[r²SCAN + Boltzmann transport] Ni3Sn4 [C2/m] (remark: this method missed its lab check): electron–phonon-limited resistivity ρxx(373 K) along a = 26.1 μΩ·cm, ρyy at 373 K (phonon-limited, along b) = 11.9 μΩ·cm, phonon-limited ρzz at T = 373 K = 21.7 μΩ·cm, phonon-limited resistivity at 373 K, xz component = 8.06 μΩ·cm, directionally averaged electron-phonon resistivity at 373 K = 16.7 μΩ·cm